## Mo((CH3)3CN)2Cl2 adsorbed on Mo(110) precovered with 6.8 N per nm², A = 1.75 nm²
rev-vdW-DF2 results
remark: the surface itself rearranges; the layer rearranges into a higher form than its reference, and a lower one may exist; it may split as it lands
longest Mo-Cl bond length in the adsorbate: 2.85 Å